Relaxed structures from a DFT study of interstitial Ta in GaAl3P4 (P-43m)

They can include metastable forms and reference structures, such as a clean host or a free molecule. Learned potentials proposed many of the starting structures, and made any amorphous part.

A periodic cell (Al18Ga6P24Ta, charge +4, net moment 1 μB), relaxed in DD-RSH-CAM:
49
Lattice="-5.4726 -5.4726 5.4726 -5.4726 5.4726 5.4726 -5.4726 0 -10.9453" pbc="T T T"
P -6.874 -1.36 -9.54
P -6.915 1.357 -6.82
Al -8.251 -2.719 -5.644
Ga -5.37 0.126 -5.583
Al -8.265 2.746 -5.471
P -9.614 -4.111 -4.095
P -6.824 -1.343 -4.095
P -9.623 1.391 -4.114
P -4.129 1.353 -4.037
Al -10.973 2.75 -2.755
Al -11.158 -2.723 -2.745
Ta -8.211 -2.722 -2.723
Al -2.72 0.004 -2.7
Al -8.218 0.201 -2.72
Al -5.476 2.752 -2.693
P -6.853 -4.116 -1.359
P -12.332 1.37 -1.409
P -9.602 -1.364 -1.318
P -4.075 -1.341 -1.32
P -6.825 1.402 -1.327
P -9.609 4.05 -1.338
Ga -5.466 0.013 0.024
Al -8.184 2.755 0.026
Ga -11.082 0.115 0.1
Al -8.223 -2.699 0.216
P -12.307 -1.428 1.352
P -6.813 -1.334 1.417
P -9.531 1.341 1.356
P -4.123 1.395 1.377
P -6.864 4.118 1.398
Al -13.692 -0.191 2.738
Al -2.785 0.015 2.711
Al -5.486 2.735 2.745
Al -10.74 2.758 2.741
Al -5.479 -2.736 2.755
Al -8.185 0.01 2.779
P -6.87 -4.054 4.111
P -9.571 -1.357 4.091
P -4.148 -1.323 4.088
P -6.853 1.399 4.112
Ga -5.627 5.367 5.358
Al -8.245 -2.733 5.487
Ga -5.511 0.02 5.465
Al -8.197 2.731 5.489
Ga -10.822 -0.099 5.607
P -6.892 -1.329 6.821
P -9.575 1.414 6.864
Al -8.253 0.006 8.204
P -9.582 -1.361 9.572

A periodic cell (Al18Ga6P24Ta, charge +3, net moment 2 μB), relaxed in DD-RSH-CAM:
49
Lattice="-5.4726 -5.4726 5.4726 -5.4726 5.4726 5.4726 -5.4726 0 -10.9453" pbc="T T T"
P -6.829 -1.371 -9.546
P -6.842 1.377 -6.836
Al -8.389 -2.54 -5.587
Ga -5.472 0.035 -5.463
Al -8.241 2.738 -5.492
P -9.505 -4.126 -4.112
P -12.31 -1.362 -4.097
P -6.838 -1.404 -4.105
P -9.591 1.373 -4.101
Al -10.97 -2.767 -2.778
Al -8.195 0.036 -2.766
Al -2.685 0.048 -2.736
Al -10.973 2.715 -2.732
Al -5.347 -2.528 -2.562
P -9.456 -1.493 -1.501
P -6.857 1.374 -1.373
P -3.993 -1.26 -1.265
P -12.354 1.349 -1.301
P -9.662 4.008 -1.274
Ga -10.796 -0.25 -0.177
Al -8.175 -2.772 0.005
Ga -5.484 0.048 0.04
Al -8.197 2.722 0.034
P -6.861 -1.37 1.345
Ta -12.276 1.357 1.339
P -9.567 -4.098 1.376
P -12.316 -1.363 1.37
P -9.651 1.35 1.381
P -4.099 1.408 1.374
P -6.857 4.11 1.371
Al -5.504 -2.75 2.702
Al -8.226 -0.042 2.747
Al -2.721 0.046 2.7
Al -5.491 2.735 2.726
Al -10.924 -2.736 2.763
Al -13.809 -0.176 2.873
P -4.198 -1.263 3.993
P -12.278 1.349 4.035
P -6.808 -4.084 4.13
P -9.558 -1.398 4.104
P -6.888 1.387 4.066
P -4.114 4.074 4.092
Ga -5.467 5.421 5.446
Al -8.194 -2.736 5.482
Ga -10.898 -0.055 5.478
Ga -5.531 0.043 5.466
Al -8.178 2.72 5.508
P -9.572 1.371 6.847
Al -8.246 -0.043 8.212

A periodic cell (Al18Ga6P24Ta, charge +2, net moment 3 μB), relaxed in DD-RSH-CAM:
49
Lattice="-5.4726 -5.4726 5.4726 -5.4726 5.4726 5.4726 -5.4726 0 -10.9453" pbc="T T T"
P -6.823 -1.365 -9.551
P -6.845 1.374 -6.829
Al -8.369 -2.595 -5.621
Al -8.231 2.747 -5.484
Ga -5.49 0.009 -5.448
P -9.527 -4.122 -4.11
P -12.314 -1.37 -4.095
P -6.848 -1.428 -4.098
P -9.575 1.371 -4.102
Al -10.965 -2.772 -2.769
Al -8.189 0.015 -2.764
Al -2.695 0.038 -2.744
Al -10.965 2.708 -2.738
Al -5.316 -2.596 -2.586
P -9.483 -1.473 -1.476
P -6.847 1.374 -1.384
P -4.012 -1.269 -1.278
P -12.363 1.367 -1.35
P -9.66 4.006 -1.275
Ga -10.795 -0.17 -0.162
Al -8.185 -2.775 0
Ga -5.488 0.042 0.035
Al -8.19 2.712 0.025
P -6.867 -1.37 1.349
Ta -12.295 1.345 1.347
P -9.576 -4.1 1.374
P -12.333 -1.354 1.386
P -9.597 1.367 1.396
P -4.099 1.404 1.375
P -6.849 4.107 1.366
Al -5.501 -2.744 2.699
Al -2.722 0.04 2.707
Al -5.486 2.737 2.732
Al -10.93 -2.726 2.751
Al -8.218 -0.026 2.756
Al -13.822 -0.147 2.886
P -4.194 -1.27 4.007
P -6.815 -4.089 4.113
P -9.557 -1.394 4.103
P -12.288 1.352 4.054
P -6.875 1.388 4.087
P -4.11 4.081 4.091
Ga -5.459 5.441 5.449
Al -8.195 -2.739 5.475
Ga -10.909 -0.036 5.466
Ga -5.52 0.039 5.479
Al -8.182 2.733 5.508
P -9.575 1.371 6.84
Al -8.243 -0.029 8.207

A periodic cell (Al18Ga6P24Ta, charge +1, net moment 2 μB), relaxed in DD-RSH-CAM:
49
Lattice="-5.4726 -5.4726 5.4726 -5.4726 5.4726 5.4726 -5.4726 0 -10.9453" pbc="T T T"
P -6.819 -1.356 -9.562
P -6.84 1.37 -6.835
Al -8.35 -2.605 -5.641
Al -8.231 2.728 -5.48
Ga -5.503 -0.007 -5.434
P -9.504 -4.109 -4.115
P -6.852 -1.455 -4.095
P -12.318 -1.378 -4.094
P -9.583 1.362 -4.097
Al -10.95 -2.777 -2.772
Al -8.189 -0.001 -2.762
Al -2.694 0.033 -2.744
Al -10.964 2.72 -2.735
Al -5.461 2.727 -2.719
Al -5.302 -2.605 -2.602
P -9.506 -1.458 -1.451
P -12.395 1.415 -1.386
P -6.853 1.367 -1.371
P -4.025 -1.258 -1.276
P -9.654 4.03 -1.281
Ga -10.842 -0.182 -0.119
Al -8.181 -2.781 -0.013
Ga -16.385 -0.014 -0.012
Ga -5.497 0.041 0.046
Al -8.197 2.725 0.026
Ta -12.265 1.318 1.315
P -9.569 -4.106 1.372
P -12.373 -1.428 1.428
P -6.873 -1.376 1.357
P -9.568 1.415 1.429
P -4.1 1.404 1.379
P -6.838 4.113 1.364
Al -5.495 -2.741 2.701
Al -8.223 -0.011 2.748
Al -2.72 0.035 2.709
Al -5.481 2.746 2.738
Al -13.787 -0.173 2.849
P -4.198 -1.262 4.017
P -12.285 1.36 4.031
P -6.812 -4.09 4.112
P -9.562 -1.391 4.097
P -6.874 1.393 4.092
P -4.098 4.086 4.095
Ga -10.923 -0.019 5.447
Al -8.199 -2.737 5.47
Ga -5.527 0.04 5.487
Al -8.186 2.744 5.504
P -9.578 1.372 6.831
Al -8.234 -0.015 8.205

A periodic cell (Al18Ga6P24Ta, net moment 1 μB), relaxed in DD-RSH-CAM:
49
Lattice="-5.4726 -5.4726 5.4726 -5.4726 5.4726 5.4726 -5.4726 0 -10.9453" pbc="T T T"
P -6.833 -1.365 -9.568
P -6.837 1.382 -6.845
Al -8.3 -2.604 -5.601
Al -8.223 2.734 -5.471
Ga -5.503 0.006 -5.435
P -9.504 -4.12 -4.111
P -6.857 -1.4 -4.091
P -9.592 1.374 -4.092
Al -10.936 -2.773 -2.783
Al -8.191 0.014 -2.759
Al -5.34 -2.604 -2.655
Al -2.704 0.028 -2.746
Al -10.981 2.721 -2.725
Al -5.47 2.734 -2.727
P -9.508 -1.446 -1.446
P -12.395 1.404 -1.391
P -6.856 1.379 -1.362
P -4.044 -1.28 -1.298
P -9.655 4.036 -1.283
Ga -10.847 -0.171 -0.11
Al -8.166 -2.779 -0.026
Ga -16.382 -0.015 0.002
Ga -5.498 0.033 0.036
Al -8.208 2.727 0.04
Ta -12.273 1.32 1.323
P -9.56 -4.092 1.368
P -12.37 -1.413 1.425
P -6.859 -1.387 1.363
P -9.559 1.405 1.429
P -4.101 1.396 1.379
P -6.837 4.107 1.371
Al -5.484 -2.748 2.709
Al -8.22 -0.011 2.737
Al -2.72 0.028 2.718
Al -5.48 2.741 2.744
Al -13.786 -0.168 2.846
P -4.178 -1.284 4.038
P -12.288 1.35 4.028
P -6.814 -4.099 4.11
P -9.562 -1.391 4.094
P -6.869 1.384 4.098
P -4.096 4.087 4.095
Ga -10.938 -0.019 5.441
Al -8.202 -2.743 5.464
Ga -5.517 0.033 5.492
Al -8.197 2.737 5.496
P -6.849 -1.387 6.845
P -9.579 1.363 6.829
Al -8.222 -0.014 8.205

A periodic cell (Al18Ga6P24Ta, charge -1), relaxed in DD-RSH-CAM:
49
Lattice="-5.4726 -5.4726 5.4726 -5.4726 5.4726 5.4726 -5.4726 0 -10.9453" pbc="T T T"
Al -8.19 0.02 -8.221
P -6.845 1.382 -6.841
Al -8.314 -2.657 -5.596
Al -8.21 2.749 -5.463
Ga -5.502 -0.011 -5.441
P -9.535 -4.114 -4.111
P -6.841 -1.431 -4.105
P -9.571 1.371 -4.093
P -12.302 4.104 -4.096
Al -10.94 -2.78 -2.775
Al -8.165 -0.011 -2.779
Al -2.716 0.021 -2.757
Al -10.967 2.711 -2.726
Al -5.35 -2.658 -2.635
P -9.507 -1.44 -1.451
P -12.4 1.413 -1.408
P -6.848 1.375 -1.375
P -4.053 -1.288 -1.306
P -9.63 4.045 -1.305
Ga -10.823 -0.114 -0.136
Al -8.179 -2.782 -0.02
Ga -16.39 0.003 0.001
Ga -5.502 0.029 0.032
Al -8.209 2.712 0.031
Ta -12.273 1.307 1.321
P -9.57 -4.093 1.371
P -12.353 -1.397 1.406
P -6.87 -1.379 1.371
P -9.546 1.412 1.441
P -4.101 1.39 1.381
P -6.836 4.096 1.372
Al -10.951 -2.724 2.732
Al -5.488 -2.739 2.71
Al -13.774 -0.115 2.832
Al -8.223 0.006 2.751
Al -5.48 2.737 2.752
P -4.17 -1.293 4.05
P -6.829 -4.099 4.095
P -9.569 -1.386 4.1
P -12.292 1.362 4.061
P -6.861 1.382 4.119
P -4.1 4.092 4.099
Ga -10.949 -0.006 5.446
Al -8.206 -2.741 5.464
Ga -5.506 0.026 5.506
Al -8.203 2.741 5.501
P -9.586 1.365 6.833
P -6.858 -1.385 6.852
Al -8.228 0.002 8.211
